DFT results

When In27P26N (F-43m) is calculated with r²SCAN+rVV10, the density is 4.81 g/cm3, the decomposition energy (negative if stable) is 23 meV atom⁻¹ and the atomisation energy per atom is 3.45 eV per atom.